{"compound": "Pd3Ir", "space_group": "I4/mmm", "system": "neutral interstitial O atom (O_i), cell size N_atoms = 32", "method": "DFT-r2SCAN", "maximum host-atom displacement Δr_max [Å]": 0.313}
{"compound": "SrSe2", "space_group": "C2/c", "system": "neutral native Sr interstitial (Sr_i), cell size N_atoms = 24", "method": "DFT-r2SCAN", "maximum host-atom displacement Δr_max [Å]": 0.889}
{"compound": "rutile-type zirconia", "system": "neutral native O interstitial (O_i), cell size N_atoms = 24", "method": "DFT-r2SCAN", "maximum host-atom displacement Δr_max [Å]": 0.713}
{"compound": "MgCaF4", "space_group": "C2/c", "system": "neutral interstitial Cu atom (Cu_i), cell size N_atoms = 24", "method": "DFT-r2SCAN", "maximum host-atom displacement Δr_max [Å]": 0.215}